Computed values

monoclinic BiTaF8 (space group #11) by hybrid DFT (HSE06) => theoretical bandgap 6.2 eV
triclinic Na6Zn(SO4)4·2H2O (space group #2) by hybrid DFT (HSE06) => theoretical bandgap 7.0 eV
orthorhombic LuMnPO (space group #26) by hybrid DFT (HSE06) => theoretical bandgap 0.4 eV
Na6RuF12 (space group P-1) by hybrid DFT (HSE06) => theoretical bandgap 2.4 eV
monoclinic NaLaCl4 (space group #15) by hybrid DFT (HSE06) => theoretical bandgap 6.0 eV
monoclinic AmV(PO4)2 (space group #12) by hybrid DFT (HSE06) => theoretical bandgap 2.7 eV
tetragonal Sr3SnRuO7 (space group #107) by hybrid DFT (HSE06) => theoretical bandgap 0.0 eV
monoclinic YSc5S6 (space group #12) by hybrid DFT (HSE06) => theoretical bandgap 0.0 eV
triclinic C2H3N3OS (space group #2) by hybrid DFT (HSE06) => theoretical bandgap 4.5 eV
tetragonal NiCu5Zn4 (space group #123) by DFT (r2SCAN) => theoretical bandgap 0.0 eV
monoclinic C6H4Ag2N2O5 (space group #14) by hybrid DFT (HSE06) => theoretical bandgap 2.9 eV
tetragonal Sc3Al2 (space group #136) by DFT (r2SCAN) => theoretical bandgap 0.0 eV
RbMg2In2Cl7 (space group C2/m) by hybrid DFT (HSE06) => theoretical bandgap 4.2 eV
hexagonal TmCuGe (space group #194) by hybrid DFT (HSE06) (remark: 4f levels left out) => theoretical bandgap 0.0 eV
tetragonal CaMg6ZnO8 (space group #123) by hybrid DFT (HSE06) => theoretical bandgap 4.5 eV
tetragonal SrAmTiO4 (space group #107) by hybrid DFT (HSE06) => theoretical bandgap 0.8 eV